First-principles data

Calculations on Co8 Ga1 in I4/mmm with r2SCAN yield a bulk modulus of 197 GPa.

Calculations on Co4 H1 Ni7 Pt1 in P4/mmm with r2SCAN yield a bulk modulus of 221 GPa.